{"formula": "FeSi-type OsSi", "sg": "P213", "case": "(001) surface, 7.1 Å film", "xc": "PW91", "work function [eV]": 4.88}
{"formula": "ZnGeBr6", "sg": "R3", "case": "isolated sheet, 2-layer-thick film", "xc": "LDA", "electron affinity [eV]": 5.81}
{"formula": "C40 tantalum disilicide (0001)", "sg": "P6222", "case": "4.4 Å thin film", "xc": "LDA", "surface energy [J/m²]": 2.48}
{"formula": "Ca4PSbO", "sg": "I4mm", "case": "neutral O vacancy, 35-atom cell", "xc": "LAK", "calculated widest gap near the Fermi level [eV]": 0.916, "calculated gap between filled and empty levels [eV]": 0.640}